- Ta3Sn in Pm-3n: r2SCAN meta-GGA enthalpy of formation -0.08 eV per atom
- Mg3Nb2O8 in Cmce: r2SCAN meta-GGA G 61 GPa, Young's modulus E 154 GPa
- LiRhPd3Zn3 in R-3m: r2SCAN meta-GGA density ρ 9.64 g/cm³, formation energy ΔEcp relative to the most competing phases 7 meV atom⁻¹, cohesion energy 3.53 eV per atom, Fermi-level density of states 0.18 per eV per atom
- Y3Ni8Ge8 in C2/m, (0 0 1) surface, spin polarisation off: r2SCAN meta-GGA γ_surf 0.77 J/m2
- Cs3Ga2AsSe3 in Pnma: r²SCAN+rVV10 magnetic moment per atom 0.00 Bohr magnetons per atom
- Ca3Lu2Ge5 in Pnma, (310) surface: r2SCAN meta-GGA work function 3.44 eV
- RuTaO4 in P-421m: r2SCAN meta-GGA magnetic moment per atom 0.00 Bohr magnetons per atom
- Ba6Si2O in P21/c: r2SCAN meta-GGA atomic volume 37.7 Å^3/atom
- AgAl(AsO4)F in C2/c: HSE06 hybrid DFT calculated smallest direct gap 3.61 eV, calculated energy gap including spin-orbit interaction 3.55 eV
- TlAl3Mo3O11 in P63mc, (10-10) surface: r2SCAN meta-GGA γ_surf 1.67 J/m2
- RbTl3V2O7 in P3m1: HSE06 hybrid DFT calculated smallest direct gap 3.31 eV, calculated energy gap including spin-orbit interaction 3.06 eV
- Li3Ru2IrAl6 in P-3m1, (11-20) surface: r2SCAN meta-GGA work function 4.27 eV